formula, space group, system, method, defect formation energy [eV]
Ta₆CN₂, P3̄1m, "neutral missing Ta atom (v(Ta)), relative to the pure elements, supercell of 27 atoms", DFT-PBE, 3.31